Simulation summary

| crystal | space group | case | functional | remark | result |
|---|---|---|---|---|---|
| TiFe | - | slab cut parallel to the (110) plane, about 12 Å thick | WC | - | near-Fermi-level density of states (DOS, window half-width ≈ 0.2 eV) 0.691 states/eV per atom |
| Zn4Hg5S3Te6 | P1 | - | DFT (r2SCAN) | - | formation enthalpy -0.36 eV per atom |
| WSSe | - | Sb substituting for S in a sheet, 1 in 12 | revPBE | doubtful: the moment doesn't fit the electron count, so bands are partly filled on this k-mesh | total magnetic moment per cell 0.579 μ_B; largest atomic spin magnetic moment 0.062 μ_B |
| In2Ga4N3As3 | #8 | - | r2SCAN+D3(BJ) | - | calculated energy of the lowest unoccupied state relative to the highest occupied state 0.000 eV |
| Al2GaBNP3 | Amm2 | - | PBEsol+D3 | - | calculated energy of the lowest unoccupied state relative to the highest occupied state 0.000 eV |
| SrHfCO | R3m | (11-20) surface, 6.9 Å film | DFT (PBE) | - | average distance from each atom to its closest neighbor 2.198 Å; film thickness measured between the outermost atomic centers 5.813 Å; smallest interatomic separation 2.070 Å |
| In3Sn | I4/mmm | - | PET-OMAD-S (machine-learned potential) | - | G_VRH 6.11 GPa; Hill-averaged Young's modulus 17.50 GPa; elastic constant C11 46.03 GPa; elastic constant C12 41.47 GPa; elastic constant C13 42.98 GPa; elastic constant C33 45.54 GPa |
| AlBN2 | P3m1 | (11-20) surface, 7.1 Å film | WC | - | E_vac − E_CBM 2.45 eV |
| Mo4S3Se4Te | #6 | neutral S vacancy (V_S) (site 3 of 3), 24-atom cell, from the pure elements | r2SCAN+D3(BJ) | - | E_form 3.67 eV |
| NbSiC2 | P63mc | (11-20) surface, 8.0 Å film | PET-OMAD-S (machine-learned potential) | - | E_surf 1.86 J/m2 |
| TaWSe4 | C2/m | sheet, 1 layer | PBE+D3(BJ) | - | work function φ 5.27 eV |
| Sn5Ge3Si2 | #8 | - | DFT (r2SCAN) | - | near-Fermi-level density of states (DOS, window half-width ≈ 0.4 eV) 0.087 states/eV per atom |